Calculated properties

Calculations on gaseous MoCp2Cl (name: chlorobis(cyclopentadienyl)molybdenum) with binary-encounter-Bethe (BEB) theory on G0W0 levels//ωB97X-D3(BJ) (remark: not checked against measurements) yield a total electron-impact ionization cross section at the peak of 35.0 Å² and an E(σ_max) for electron-impact ionization of 68 eV.

Calculations on gaseous OsMe4 (name: tetramethylosmium) with binary-encounter-Bethe (BEB) theory on G0W0 levels//ωB97X-D3(BJ) (remark: not checked against measurements) yield a total electron-impact ionization cross section at the peak of 22.0 Å² and an E(σ_max) for electron-impact ionization of 67 eV.